Computed values

At the RPBE-D3//r²SCAN+rVV10 level, SiHMe3 adsorbed on fluorinated monoclinic HfO2(001), with 7.6 bridging F per nm² (associative (non-dissociative) adsorption at 0.95 nm⁻²) (remark: not checked against measurements; one of several forms of this termination; the surface is metastable, as it has a lower form) shows an E_ads (negative for stable adsorption) of -0.76 eV.
At the CCSD(T)//ωB97X-D3(BJ) level, the gas-phase dissociative ionization e⁻ + CF2=CFCH=CH2 → CH2CHCCF2⁺ + F + 2 e⁻ (parent molecule: 1,1,2-trifluoro-1,3-butadiene) shows a thermochemical threshold E_th(0 K) of 13.47 eV.
At the r²SCAN ΔSCF level, the N(O) defect in monoclinic zirconium oxide (charge -1, on the O site with 4 Zr at 2.15 to 2.27 Å, atom: Zr with 6 O at 2.07 to 2.28 Å and 1 N at 2.13 Å, 2.1 Å from the defect) (remark: such values missed their lab check, which had only other elements) shows a Zr 3d BE shift vs. pristine crystal of -0.65 eV, an initial-state component of the zirconium 3d XPS chemical shift, referenced to the defect-free host of -0.52 eV and a final-state contribution to the Zr 3d core-level shift relative to the perfect crystal of -0.13 eV.
According to r²SCAN-D4/SMD//B3LYP-D4 with no outer waters, the aqueous conversion of [AsO2(C2H3O2)(OH)]⁻ (distorted tetrahedral, singlet, ligand bound by 1 carboxyl O) to [As(C2H3O2)(OH)5]⁻ (octahedral, singlet, ligand bound by 1 carboxyl O) (balanced by liquid water; ligand, in any protonation state: acetate) (remark: not checked against measurements) has a standard Gibbs free energy change at 25 °C of 11.2 kJ mol⁻¹.
According to transition-state theory on rev-vdW-DF2//r²SCAN+rVV10, the reaction HfCp(NMe2)3 → Hf(C5H5)(NMe2)2* + NMe2* (HfCp(NMe2)3 = (cyclopentadienyl)tris(dimethylamido)hafnium) at a full inhibitor layer of butanethiol (bound by BuSH → C4H9S* + ½ H2; 6.1 per nm²), less one molecule per cell, on Cu(111) (clean surface) (A = 1.48 nm², P = 10 Pa) (remark: not checked against measurements; a surface atom is drawn up, over an unknown barrier; from a constrained structure, not a true saddle; its electronic state is in doubt; with estimated vibrations) has a log10 of the rate constant from the adsorbed state in s⁻¹ at 250 °C of -27.5.
According to ωB97M-V/SMD//B3LYP-D4 with no outer waters, the aqueous conversion of [Ga(C6H4O2)(OH)(H2O)3] (octahedral, singlet, ligand bound by 2 phenolic O) to [Ga(C6H4O2)(OH)(H2O)2] (trigonal bipyramidal, singlet, ligand bound by 2 phenolic O) (balanced by liquid water; ligand, in any protonation state: catecholate) (remark: not checked against measurements) has a standard Gibbs free energy change at 25 °C of 1.1 kJ mol⁻¹.
According to r²SCAN+rVV10, the etch step (*O)3SiH + HCl(g) → (*O)3SiCl + H2(g) (HCl replacing H) on α-cristobalite SiO2(101) with 4.9 Si-H per nm² (cell area 1.63 nm²) (remark: not checked against measurements) has a ΔE_ads prior to reaction (< 0 when bound) of -0.27 eV, an energy of the separated products relative to the separated reactants of -0.96 eV, a final-state energy relative to the separated reactants (products still adsorbed) of -1.02 eV and a desorption energy of the gas-phase product of 0.06 eV.
At the HSE06-D3(BJ)//r²SCAN+rVV10 level, the reaction O-H* + O-Hf(NEtMe)3* → (O)2Hf(NEtMe)2* + HNEtMe (later ligand exchange; following O-H* + Hf(NEtMe)4 → O-Hf(NEtMe)3* + HNEtMe; the grafted Hf is bonded to two O of the surface) on OH-terminated amorphous InGaZnO₄ (6.9 OH/nm²) (1.16 nm² supercell) (remark: r2SCAN+rVV10 missed its lab check on barriers; a higher saddle may lie on the way; may be largely strain; one patch of a glass that a learned potential made) shows an activation energy from the start of the reaction path of 0.44 eV and a ΔE‡_rev (adsorbed products) of 0.30 eV.
According to hybrid DFT (HSE06), V_O + F near the interface of a-Al₂O₃ on a-InGaZn₄O₇ (d_int = 0.2 Å (in a-InGaZn₄O₇, from interface #2)) (remark: one site in one model; a lower structure may be missing; includes a wider rearrangement of the stack; not checked against measurements) has a defect passivation energy, F₂ molecule reference, mid-gap Fermi level of amorphous InGaZn₄O₇ (negative = energy released) of -4.04 eV and a ΔE_pass for HF → passivated defect + 1/2 H₂, E_F at midgap of a-InGaZn₄O₇ (negative = exothermic) of -1.13 eV.
At the transition-state theory on ωB97M-V//r²SCAN+rVV10 level, the reaction O-H* + HfCp2Me2 → O-Hf(C5H5)2Me* + CH4 (HfCp2Me2 = bis(cyclopentadienyl)dimethylhafnium) on native oxide of tungsten, modeled as amorphous WO₃ with 4.1 OH per nm² (A = 1.46 nm², P = 10 Pa) (remark: r2SCAN+rVV10 missed its lab check on sticking probabilities; a lower path may exist; one patch of a glass that a learned potential made) shows a log10 of the reverse rate constant in s⁻¹ at 250 °C of -12.3.
According to HSE06 on HSE06+D3(BJ) geometries, an N atom (bonded to 3 B at 1.44 Å; 5.1 Å into the h-BN from the interface) in a stack of h-BN on monolayer MoS2 (remark: one small model of the interface) has an IAO partial charge on N in the ground state of -0.46 e.
At the scalar-relativistic r²SCAN level, a pair of neutral Se and Kr atoms in vacuum (lowest state found, V(r)/(Z_1Z_2e²/4πε_0r)) (remark: not checked against measurements) shows a screening function χ at an internuclear separation of 1.3 Å of 0.00350, a screening function χ at an internuclear separation of 1.4 Å of 0.00251, a screening function χ at an internuclear separation of 1.5 Å of 0.00179, a screening function χ at an internuclear separation of 1.6 Å of 0.00126, a screening function χ at an internuclear separation of 1.8 Å of 0.000622 and a screening function χ at an internuclear separation of 2 Å of 0.000318.
At the r²SCAN+rVV10 level, GaMe3 adsorbed on GaN(0001), with NH2 on three in four of the top Ga atoms and NH3 on the rest (associative (non-dissociative) adsorption at 0.95 nm⁻²) (remark: the slab has an unscreened polarization field) shows a total Bader charge summed over the adsorbate atoms, net of nuclear charge of -0.10 e and a change in vacuum level on adsorption of 0.74 eV.
According to hybrid DFT (HSE06), tetragonal (P42/nmc) ZrO₂ co-doped with 3.12 at.% Sr and 6.25 at.% Ta (cation basis) (stress-free, Zr₂₉Ta₂SrO₆₄ SQS supercell, one configuration) (remark: not checked against measurements; the tetragonal cell is distorted, and is tetragonal only on average) has a calculated VBM–CBM gap (counting any defect levels) of 5.42 eV.
According to rev-vdW-DF2, the reaction N(CH3)2* → CH3NCH2* + H* on N-terminated ε-TaN(10-11) has a C-H bond length in the transition state (breaking bond) of 1.78 Å, a magnitude of the TS imaginary frequency with the slab atoms held fixed of 267 1/cm, a net Bader charge on the adsorbate in the activated complex of -0.63 e and a ZPE difference between transition state and initial state of -0.15 eV.
At the CCSD(T)//ωB97X-D3(BJ) level, the gas-phase ligand exchange Cu(Me-amd) + Si2H6 → CuH + CH3NC(CH3)N(CH3)SiH2SiH3 (Me-amd: N,N'-dimethylacetamidinate) (remark: not checked against measurements) shows a H(products) − H(reactants) at 298 K of 2.6 kJ mol⁻¹.
At the r²SCAN-D4//ωB97X-D3(BJ) level, the gas-phase dissociative electron attachment e⁻ + InH(NEt2) → InH⁻ + NEt2 (remark: not checked against measurements) shows a thermochemical threshold E_th(0 K) of 0.63 eV.
At the optB88-vdW//rev-vdW-DF2 level, the reaction Ni(tmeda)* → Ni(CH3N(CH3)CH2CHN(CH3)CH3)* + H* on Ni(111) (tmeda: tetramethylethylenediamine) (remark: the same calculation in rev-vdW-DF2 missed its lab check; the barrier may be too low, as DFT didn't follow the whole path) shows an activation energy from the adsorbed reactant of 1.56 eV.
At the r²SCAN-D4//PBE0-D3(BJ) level, the gas-phase reaction Te(NMe2)2 → Te(NMe2) + NMe2 (remark: not checked against measurements) shows a bond-breaking enthalpy at 298 K of 148.8 kJ mol⁻¹.
According to HSE06 on r²SCAN+rVV10 geometries, polar orthorhombic (Pca21) ZrO2 with La on 6.25% of the cation sites and compensating vacancies on 1.56% of the O sites (stress-free, one quasi-random Zr30La2O63 cell, uniform polarization reversal with oxygen crossing the cation planes, through Pbcm) has a calculated VBM–CBM gap (at the transition state) of 4.84 eV.
According to ωB97M-V//ωB97X-D3(BJ), the gas-phase dissociation NiOCl⁺ (rearranged) → NiO + Cl⁺ (remark: not checked against measurements; unsure, as CCSD(T) disagrees; spin-contaminated; lacks the spin-orbit correction) has a dissociation energy at 0 K of 6.18 eV.
According to r²SCAN-D4/SMD//B3LYP-D4 with no outer waters and a literature proton hydration energy, the aqueous half-reaction [CeF5(H2O)2]⁻ + e⁻ ⇌ [CeF5]²⁻ + 2 H2O (remark: the same calculation in ωB97M-V/SMD missed its lab check; the method's mean absolute error on like measurements is 0.26 V; Ce's f orbital was held fixed, which can move it by several kJ/mol) has a standard reduction potential vs. SHE of -0.82 V.
According to rev-vdW-DF2, an adlayer of Me-amd on Si-terminated CoSi2(111) (1.49 nm² cell, Me-amd: N,N'-dimethylacetamidinate) has a work function Φ at 2.7 nm⁻² of 2.35 eV, a mean net charge per adsorbate from Bader analysis, coverage 2.7 per nm² of -0.78 e, a work function Φ at 3.4 nm⁻² of 2.04 eV and a mean net charge per adsorbate from Bader analysis, coverage 3.4 per nm² of -0.83 e.
At the optB86b-vdW level, a bilayer of WSSe (S-W-Se from the bottom) on WSe2 midway between AbA BcB and AbA CaC stacking (stacking listed bottom to top, anions in uppercase, layers strained to a common in-plane lattice constant) (remark: not checked against measurements) shows an electrostatic potential difference (vacuum above minus vacuum below) of 643.4 mV.
According to DD-r²SCAN, the V(N) defect in beta-silicon nitride (P6₃/m) (N site in a shell of 3 Si, mean radius 1.74 Å, charge states 0 and -1 with net moments of 1 μB and 0 μB respectively, the 0 state being metastable) (remark: such barriers missed their lab check, and real ones can be far lower) has a nonradiative electron capture barrier in the Marcus approximation, charge state 0 before capture of 1.12 eV, a classical h⁺ capture barrier (CCD curve crossing, q_initial = -1) of 2.13 eV and a nonradiative hole capture barrier in the Marcus approximation, charge state -1 before capture of 1.55 eV.
According to rev-vdW-DF2, CF₃COOH on O-precovered Mo(110) (half monolayer, threefold hollows, 2×1 periodicity) (associative (non-dissociative) adsorption at 0.89 nm⁻²) (remark: not checked against measurements; at best metastable, as a reacted form is lower in r2SCAN+rVV10) has an E_ads (negative for stable adsorption) of -0.99 eV.
According to HSE06 ΔSCF on r²SCAN+rVV10 geometries, a C atom (in C2H5; bonded to 2 H and C, and to Al of the surface; one of 2 alike) of reacted AlEt3 (split into C2H5Al (on O) and 2 × C2H5 (on Al)) on clean α-Al₂O₃(0001) surface (0.73 nm⁻² coverage) (remark: not checked against measurements; other products may be lower) has a ΔBE(C 1s) vs. C bonded to 2 H, C and Al in AlEt3(g) of -1.81 eV.
At the HSE06+rVV10 on r²SCAN+rVV10 geometries level, single Sn atom on freestanding 1T-PtSe₂ monolayer with two Se vacancies at nearest sites on opposite faces (remark: the same calculation in r2SCAN+rVV10 missed its lab check; may not be converged) shows an E_b at the lowest-energy site, relative to the free atom (positive = bound) of 4.47 eV, a transition-state energy for penetration relative to the free atom of -3.22 eV, a most favorable site energy, adatom on the perfect sheet as reference of -2.87 eV and a transition-state energy of through-layer migration, adatom on the pristine layer as reference of -1.62 eV.
According to DFT-PBEsol, wurtzite AlN with Sc on 50% of the cation sites, with the dopants filling whole columns along c (stress-free, Al24Sc24N48 cell, single domain) has an e31 of -1.04 C/m², an e15 of -0.11 C/m² and an effective thin-film piezoelectric coefficient e31,f of -7.49 C/m².
According to DFT (r2SCAN), an O atom (bonded to 1 Ga and 3 Zn at 1.88 to 2.10 Å) in amorphous phase of In-Ga-Zn-O with 1:3:2 cation stoichiometry (non-defective cell, melt-quench realization 5) (remark: such values missed their lab check; a learned potential made the glass) has a ¹⁷O quadrupole coupling C_Q (eQV_zz/h) of 2.79 MHz and a quadrupolar asymmetry of 0.29.
According to r²SCAN + Boltzmann transport with a constant mean free path, tetragonal Pb₃Sr₂ (P4/mbm) (structure optimized with r2SCAN) (remark: not checked against measurements) has a [ρ(B) − ρ(0)]/ρ(0) (orbital, B ⊥ J, mean of three axes, Bλ = 100 T nm) of 2.5 %, a [ρ(B) − ρ(0)]/ρ(0) (orbital, B ⊥ J, mean of three axes, Bλ = 1000 T nm) of 43 %, a three-axis-averaged longitudinal orbital magnetoresistance at Bλ = 100 T·nm of 1.1 % and a three-axis-averaged longitudinal orbital magnetoresistance at Bλ = 1000 T·nm of 16 %.
At the RPBE ΔSCF on r²SCAN+rVV10 geometries level, a C atom (bonded to 2 H and 2 C) of intact adsorbed EtCOOH on bare Ir(111) slab (0.98 nm⁻² coverage) (remark: its lab check passed, but had no case like this; the hole is probably overscreened in this small cell; a charge-transfer final state, so the main line may lie higher) shows a C 1s core-level binding energy (CLBE, Fermi-level reference, aligned to one measured peak) of 285.70 eV.